Computed values

At the GGA-PBEsol level, a (10-10)-oriented Ta2NbN3 surface (P-62m, no. 189) (13.5 Å thick film) shows a mean nearest-neighbour (NN) spacing of 2.046 angstrom, a film thickness t from the outermost nuclear positions of 12.55 angstrom and a shortest interatomic distance d_min of 1.961 angstrom.

At the GGA-PBEsol level, a slab cut parallel to the (001) plane of Sc2SnO5 (thickness ≈ 10 Å, indices referred to the ordered cell, Se substituted for the outermost O) shows a mean nearest-neighbour (NN) spacing of 2.110 angstrom, a thickness t measured between outermost atomic centres of 12.31 angstrom and a d_NN between a substituted site and the rest of the film of 2.630 angstrom.

At the GGA-PBEsol level, a (100)-oriented Pb6S3Se2Te surface (C2/m, no. 12) (6.4 Å thick film) shows a mean nearest-neighbour (NN) spacing of 2.720 angstrom, a film thickness t from the outermost nuclear positions of 4.660 angstrom and a shortest interatomic distance d_min of 2.538 angstrom.

According to GGA-PBE, an isolated sheet of gallium(II) sulfide has a mean nearest-neighbour (NN) spacing of 2.362 angstrom, a thickness t measured between outermost atomic centres of 5.110 angstrom, an a-axis length of 3.643 angstrom, a length of lattice vector b of 21.67 angstrom and an average distance between S and its 3 nearest neighbours of 2.370 angstrom.